Calculated properties

compound  space group  functional  calculated E_gap [eV]
BaAuScTe3  P21/m  HSE  0.69
Ta2MnSe6  C2/m  r²SCAN+rVV10  0.00
ZnIrNbMg  F-43m  HSE  0.41
MoSr3N4  Pmn21  HSE  3.19